low-density amorphous InGaZnO$_{4}$ (5.24 g/cm³), O atom (bonded to 1 Ga and 2 Zn; 3.43 Å from the defect) at an O vacancy (charge 0; the missing O was bonded to 2 In and 1 Zn; nearest metals In at 1.8 Å, Zn at 2.1 Å, In at 2.5 Å, Ga at 3.1 Å and Ga at 3.6 Å) by r²SCAN (remark: not checked against measurements; a learned potential made the glass; with the core hole its sign may differ) => O 1s XPS binding energy shift (initial-state approximation) referenced to the mean of all O sites in the defect-free film -0.41 eV, initial-state oxygen 1s core-electron binding energy minus that of the same atom without the defect -0.03 eV
single gas-phase pair of neutral Sr and Lu atoms, lowest electronic state found, classical scattering by the repulsive part of the potential, Sr striking Lu at rest, by laboratory energy by scalar-relativistic r2SCAN (remark: not checked against measurements) => nuclear stopping cross section at 150 eV 339 eV Å², nuclear stopping cross section at 450 eV 641 eV Å², nuclear stopping cross section at 1501 eV 1200 eV Å², nuclear stopping cross section at 4502 eV 2000 eV Å²
bare tungsten(110), MoCl5 adsorbed on a full inhibitor layer of diethyl disulfide (bound by Et2S2 → 2 C2H5S*; 2.7 per nm²), less one molecule per cell,, 1.48 nm² cell, gas at 10 Pa by transition-state theory on optB88-vdW//r2SCAN+rVV10 (remark: not checked against measurements; the inhibitors move aside, over an unknown barrier; with estimated vibrations) => common logarithm of the fraction of sites occupied by the intact molecule at equilibrium at 400 °C, disregarding reactions 0.0
gaseous InMe(nPr), name: methyl(propyl)indium by ωB97M-V without VV10//ωB97X-D3(BJ) => electric dipole moment 0.51 D
AlN, aluminum on the nitrogen site, charge -2, atom: N with 4 Al at 1.83 to 1.94 Å, 3.3 Å from the defect by HSE06 ΔSCF on r2SCAN geometries (remark: such values missed their lab check) => N 1s binding energy shift with respect to the pristine bulk -1.33 eV
Sb substituting for Si at the Σ5 (310)[001] symmetric tilt grain boundary in fluorite CoSi2, substituting for Si 0.2 Å from the boundary plane, one solute atom per 0.89 nm² by r²SCAN (remark: not checked against measurements) => solute segregation energy, referenced to a substitutional site in bulk CoSi$_{2}$ (negative values favour segregation) -0.67 eV
amorphous HfO$_{2}$ film surface with an areal OH density of 6.7/nm², reaction [C6H5N]H* + Hf(NMe2)4 → [C6H5N]Hf(NMe2)3* + HNMe2 (Hf(NMe2)4 = tetrakis(dimethylamido)hafnium) at a full inhibitor layer of aniline (bound by aniline + OH* → C6H6N* + H2O; 4.2 per nm²), 1.19 nm² cell by HSE06-D3(BJ)//r2SCAN+rVV10 (remark: not checked against measurements; a higher saddle may lie on the way; an unconfirmed saddle; one patch of a glass that a learned potential made) => E$_{TS}$ relative to the separated reactants 1.14 eV, activation energy from the adsorbed state 1.94 eV
Ga-Zn-O in the amorphous phase (Ga:Zn at. ratio 2:1), O atom (bonded to 2 Ga and 1 Zn; 3.79 Å from the defect) at interstitial H (charge +1; as a hydroxyl; nearest metals Ga at 2.4 Å, Ga at 2.5 Å, Zn at 2.8 Å, Zn at 2.9 Å and Zn at 3.3 Å) by LAK on r2SCAN geometries (remark: such values missed their lab check; a learned potential made the glass; includes a lasting rearrangement of the glass; the sign means little, as η is near 1) => ¹⁷O C_Q 4.43 MHz